First-principles data

harmonic transition-state theory on optB88-vdW//rev-vdW-DF2 predicts that the reaction Ru(Me-amd)(CO)2* → Ru(Me-amd)(CO)* + CO* on Ru(0001) (Me-amd: N,N'-dimethylacetamidinate) (remark: the same calculation in rev-vdW-DF2 missed its lab check on barriers; a ligand is bound by another atom than usual) has a log10 of the forward rate constant in s⁻¹ (200 °C) of 8.4, a log10 of the forward rate constant in s⁻¹ (300 °C) of 9.3 and a log10 of the forward rate constant in s⁻¹ (400 °C) of 9.9.

harmonic transition-state theory on optB88-vdW//rev-vdW-DF2 predicts that the reaction CH3CNCH(CH2)CH2* → CH2CH(CH2)N* + CH3C* on Al-terminated NiAl(100) (remark: the same calculation in rev-vdW-DF2 missed its lab check on barriers) has a log10 of the forward rate constant in s⁻¹ (200 °C) of 7.5, a log10 of the forward rate constant in s⁻¹ (300 °C) of 8.4, a log10 of the forward rate constant in s⁻¹ (400 °C) of 9.0 and a log10 of the backward rate constant in s⁻¹ (300 °C, per site at unit coverages) of 0.6.

harmonic transition-state theory on r2SCAN+rVV10//rev-vdW-DF2 predicts that the reaction Ti(CH3CH(CH3)O)2N* → Ti(CH3CH(CH3)O)N* + CH3CH(CH3)O* on N/Ti-terminated TiN(100) (remark: the same calculation in rev-vdW-DF2 missed its lab check on barriers) has a log10 of the forward rate constant in s⁻¹ (200 °C) of -6.9, a log10 of the forward rate constant in s⁻¹ (300 °C) of -3.6, a log10 of the forward rate constant in s⁻¹ (400 °C) of -1.2 and a log10 of the backward rate constant in s⁻¹ (300 °C, per site at unit coverages) of 8.2.

harmonic transition-state theory on RPBE//rev-vdW-DF2 predicts that the reaction SiH3CH3* → CH3* + SiH3* on Ru/Si-terminated CsCl-type RuSi(110) precovered with 2.1 tmm per nm² (0.97 nm² cell, tmm: trimethylenemethane) (remark: it may split as it lands; the surface itself rearranges) has a log10 of the forward rate constant in s⁻¹ (200 °C) of -11.5, a log10 of the forward rate constant in s⁻¹ (300 °C) of -7.3 and a log10 of the forward rate constant in s⁻¹ (400 °C) of -4.4.

harmonic transition-state theory on optB88-vdW//rev-vdW-DF2 predicts that N$_{2}$H$_{4}$(ads) → NH$_{2}$NH(ads) + H(ads) on Rh(111) at a F precoverage of 11.9 nm⁻² (cell cross-section 1.01 nm^2) (remark: the same calculation in rev-vdW-DF2 missed its lab check on clean surfaces' barriers; a lower path, on which other bonds change too, may exist) has a log10 of the forward rate constant in s⁻¹ (200 °C) of -10.6, a log10 of the forward rate constant in s⁻¹ (300 °C) of -6.3, a log10 of the forward rate constant in s⁻¹ (400 °C) of -3.3 and a log10 of the backward rate constant in s⁻¹ (300 °C, per site at unit coverages) of 2.3.

harmonic transition-state theory on RPBE//rev-vdW-DF2 gives decomposition of adsorbed cyclic CH$_{2}$CH$_{2}$CH$_{2}$CH$_{2}$CH$_{2}$CH$_{2}$CH$_{2}$CH into adsorbed cyclic CH$_{2}$CH$_{2}$CH$_{2}$CH$_{2}$CH$_{2}$CH$_{2}$CHCH plus adsorbed H on θ-CuAl$_{2}$(101) with Al/Cu termination a log10 of the forward rate constant in s⁻¹ (200 °C) of 3.1, a log10 of the forward rate constant in s⁻¹ (300 °C) of 4.8, a log10 of the forward rate constant in s⁻¹ (400 °C) of 6.1 and a log10 of the backward rate constant in s⁻¹ (300 °C, per site at unit coverages) of 5.7.

harmonic transition-state theory on r2SCAN+rVV10//rev-vdW-DF2 predicts that the reaction Mo((CH3)3CN)2(CH3NCH2)(N(CH3)2)* → Mo((CH3)3CN)2(N(CH3)2)* + CH3NCH2* on Si-terminated Mo5Si3(110) (remark: the same calculation in rev-vdW-DF2 missed its lab check on barriers; the barrier may be too low, as DFT didn't follow the whole path) has a log10 of the forward rate constant in s⁻¹ (200 °C) of 10.3, a log10 of the forward rate constant in s⁻¹ (300 °C) of 10.7, a log10 of the forward rate constant in s⁻¹ (400 °C) of 11.0 and a log10 of the backward rate constant in s⁻¹ (300 °C, per site at unit coverages) of -3.9.

harmonic transition-state theory on rev-vdW-DF2 gives the reaction ZrF4* + AlCl2* → AlCl2F* + ZrF3* on Al-terminated D023-ZrAl3(110) (remark: this method missed its lab check on barriers) a log10 of the forward rate constant in s⁻¹ (200 °C, per site at unit coverages) of 5.6, a log10 of the forward rate constant in s⁻¹ (300 °C, per site at unit coverages) of 6.9, a log10 of the forward rate constant in s⁻¹ (400 °C, per site at unit coverages) of 7.8 and a log10 of the backward rate constant in s⁻¹ (300 °C, per site at unit coverages) of 10.8.

harmonic transition-state theory on rev-vdW-DF2 gives the reaction HfCp2N* → HfCpN* + (Cp)* on Hf/N-terminated HfN(100) (remark: this method missed its lab check on barriers; an adsorbate's ring lies on the surface, and has nearly left its metal) a log10 of the forward rate constant in s⁻¹ (200 °C) of 8.8, a log10 of the forward rate constant in s⁻¹ (300 °C) of 9.6 and a log10 of the forward rate constant in s⁻¹ (400 °C) of 10.1.

harmonic transition-state theory on r2SCAN+rVV10//rev-vdW-DF2 gives the reaction SiF4* → SiF3* + F* on Si-terminated NbSi2(10-12) precovered with 5.2 Cl per nm² (1.53 nm² cell) (remark: the same calculation in rev-vdW-DF2 missed its lab check on clean surfaces' barriers) a log10 of the forward rate constant in s⁻¹ (200 °C) of -0.1, a log10 of the forward rate constant in s⁻¹ (300 °C) of 2.0, a log10 of the forward rate constant in s⁻¹ (400 °C) of 3.4, a log10 of the backward rate constant in s⁻¹ (300 °C, per site at unit coverages) of 0.6 and a log10 of the reaction probability per collision from the gas (300 °C, if the layer doesn't block it) of -10.6.

harmonic transition-state theory on rev-vdW-DF2 predicts that the reaction Ir(C2H4)2(Cp)* → Ir(C2H4)(Cp)* + C2H4* on Ir(211) precovered with 7.7 CO per nm² (cell cross-section 1.82 nm^2) (remark: this method missed its lab check on clean surfaces' barriers; may be too fast, as any rise to the separated fragments isn't counted) has a log10 of the forward rate constant in s⁻¹ (200 °C) of 12.1, a log10 of the forward rate constant in s⁻¹ (300 °C) of 12.3 and a log10 of the forward rate constant in s⁻¹ (400 °C) of 12.4.

harmonic transition-state theory on RPBE//rev-vdW-DF2 predicts that HCOOH* → HCOO* + H* on Mo(321) already carrying 2.7 × 10¹⁴ CH$_{2}$CHCH$_{2}$/cm² (cell cross-section 1.11 nm^2) has a log10 of the forward rate constant in s⁻¹ (200 °C) of 11.4, a log10 of the forward rate constant in s⁻¹ (300 °C) of 11.7, a log10 of the forward rate constant in s⁻¹ (400 °C) of 11.9 and a log10 of the backward rate constant in s⁻¹ (300 °C, per site at unit coverages) of -1.7.